Computed values

When the reaction O-H* + SiMe2Cl2 → O-SiMe2Cl* + HCl (SiMe2Cl2 = dichlorodimethylsilane) on amorphous SiO2 with 4.1 OH per nm² (1.45 nm² cell, gas at 10 Pa) is calculated with transition-state theory on rev-vdW-DF2//r2SCAN+rVV10 (remark: this method missed its lab check on sticking probabilities; one patch of a glass that a learned potential made; the adsorbed and transition states count from slightly different forms of the surface; the reference surface relaxed to a lower form; the slab has a lower form), the activation energy for reaction out of the adsorbed state from the Arrhenius equation at 250 °C is 1.02 eV and the log10(k/s⁻¹) from the adsorbed state at 250 °C is 1.4.